Computed values

bare CoSi2(111), ending in a Si-Co-Si trilayer, surface Co atom (bonded to 5 Si, and to O of the adsorbate; 0.5 Å below the adsorbate-free surface's top heavy atom) beside reacted O3 (split into 2 × O (on Si) and O (on Co and Si)), coverage 0.91 per nm² by r2SCAN+rVV10 (remark: other products may be lower) -> smallest bonded Co–Si distance 2.24 Å, length of the longest cobalt–silicon bond 2.36 Å, bond length between surface Co and adsorbate O 1.99 Å